Computed values

| Crystal | Symmetry | Theory | Bulk modulus B0 [GPa] |
|---|---|---|---|
| CoHf2N2 | I4/mmm, No. 139 | PET-OMat-S (machine-learned potential) | 238 |